theta-alumina, N-on-O substitution (N<sub>O</sub>), charge +2, spin 1/2, on the O site with 3 Al at a mean 1.83 Å, about C1 symmetry, nucleus: Al with 4 O at 1.72 to 1.85 Å, 2.7 Å from the atom with the most spin / PBEsol on HSE06 geometries (remark: the isotropic part lacks core polarization) / isotropic ²⁷Al hyperfine coupling a -4.03 MHz / axial ²⁷Al hyperfine coupling b (A∥ = a + 2b) 1.00 MHz